crystal & system & functional & remark & O 1s core-electron binding energy shift (ΔCEBE), zeroed at the interior average of the amorphous InGa3Zn2O8 film without the defect [eV] \\
\hline
amorphous HfO2 on amorphous InGa3Zn2O8 & O atom (bonded to 2 Ga at 1.80 to 1.91 Å and 1 Zn at 1.95 Å; 2.7 Å from the defect's centre; 5.6 Å into the amorphous InGa3Zn2O8 from the interface) at an O vacancy with added N (charge 0; spin moment 1 μB; 6.4 Å into the amorphous InGa3Zn2O8 from the interface) in a stack & HSE06 ΔSCF & atoms' shifts narrowly missed their lab check; one small model of the interface; the mean of any spin-split line & -0.05 \\